Calculated properties

At the MS2 level, ordered Hf0.5Ti0.5Ge (space group Cmmm) (remark: doubtful: it includes the strain energy of another functional's geometry) shows a formation energy of -0.53 eV per atom.

According to r2SCAN, ordered SnS0.5Se1.5 (space group P3m1) (remark: doubtful: it includes the strain energy of another functional's geometry) has a formation energy of -0.45 eV per atom.

According to MS2, cubic lead hafnate has a formation energy of -2.48 eV per atom.

At the rSCAN level, Si5C3Ge2 (space group R3m) (remark: doubtful: it includes the strain energy of another functional's geometry) shows a formation energy of 0.18 eV per atom.

At the PET-OMat-S (machine-learned potential) level, cubic CuIr2S4 shows a formation energy of -0.38 eV per atom.

According to PET-OMAD-S (machine-learned potential), Nb6AlSb (space group Pm-3) has a formation energy of -0.26 eV per atom.

At the PBEsol level, Hf2ZrGeO8 (space group Pmm2) (remark: doubtful: it includes the strain energy of another functional's geometry) shows a formation energy of -3.00 eV per atom.

At the PBE level, TmMnGe (space group Pnma) shows a formation energy of -0.53 eV per atom.

At the PBE level, Y2NiTiO6 (space group P4/mmm) (remark: not the ground state) shows a formation energy of -2.59 eV per atom.

According to PBEsol, ordered Ga1.5Al1.5PN2 (space group Cm) has a formation energy of -0.75 eV per atom.

According to r2SCAN+rVV10, VMoSSe3 (space group P3m1) (remark: doubtful: it includes the strain energy of another functional's geometry) has a formation energy of -0.86 eV per atom.

At the r2SCAN level, GeSnO3 (space group Amm2) shows a formation energy of -1.41 eV per atom.